{"formula": "ScAgI4", "sg": "P2/m, #10", "xc": "r²SCAN+rVV10", "hole mass (harmonic mean over directions) [m_e]": 0.672}
{"formula": "cubic double perovskite Ba2YNbO6", "case": "(111) plane strained biaxially by +1%", "xc": "LAK", "remark": "doubtful: the result may have an error that comes from the set-up or the analysis", "hole mass (harmonic mean over directions) [m_e]": 1.583}
{"formula": "cuprite (Cu2O)", "case": "(001) plane strained biaxially by +2.4%", "expt.": "unstrained Cu2O (Pn-3m): hole mass 0.58 m_e (cyclotron resonance)", "xc": "DFT (LDA)", "hole mass (harmonic mean over directions) [m_e]": 0.394, "energy relative to the unstrained cell [meV/atom]": 1.835, "mean in-plane stress, positive in tension [GPa]": 1.083}
{"formula": "ordered WS0.75Se1.25", "sg": "P3m1, #156", "case": "(0001) plane strained biaxially by +2%, remaining dimensions unchanged", "xc": "DFT (LDA)", "hole mass (harmonic mean over directions) [m_e]": 0.795}